Calculated properties

polar orthorhombic (Pca21) HfO2 with Gd on 12.5% of the cation sites and compensating vacancies on 3.12% of the O sites, (001) thin film under 0% biaxial strain, one quasirandom Hf28Gd4O62 supercell
functional: r2SCAN+rVV10
mean polar displacement of the anions from their fluorite sites: 0.245 angstrom

polar orthorhombic (Pca21) ZrO2 with Er on 6.25% of the cation sites and compensating vacancies on 1.56% of the O sites, (001) thin film under -2% biaxial strain, one quasirandom Zr30Er2O63 supercell
functional: r2SCAN+rVV10
mean polar displacement of the anions from their fluorite sites: 0.283 angstrom